SmMnGe (P4/nmm) | r2SCAN | net magnetization: 3.18 μ_B/atom
TaV3O8 (R-3) | rev-vdW-DF2 | net magnetization: 0.33 μ_B/atom